Calculations on substitutional Ti on the Al site of the Σ9(221)[1-10] symmetric tilt grain boundary in CsCl-type NiAl (GB solute coverage = 1.35 atoms nm⁻²) with r²SCAN (remark: not checked against measurements; a lower structure may exist) yield a segregation energy from the same sort of site in bulk NiAl (negative if bound) (most stable site) of -0.53 eV.